Crystal, Symmetry, Case, Functional, "Nearest-neighbour C–O distance, charge state +4 [Å]", "Nearest-neighbour C–O distance, charge state +2 [Å]", "Nearest-neighbour C–O distance, charge state 0 [Å]"
ordered inverse spinel O4SnZn2, P4122, carbon in an interstitial position, DD-RSH-CAM, 1.27, 1.27, 1.23